Compound & Space group & Case & Functional & Result \\
\hline
Na4SiO4 & P-1 & -3% uniaxial strain along [010] & DFT (PBE) & computed band gap 3.24 eV \\
monoclinic TaAsO & P21/c, No. 14 & - & AM05 & DOS within ~0.4 eV of EF 0.422 states/eV per atom \\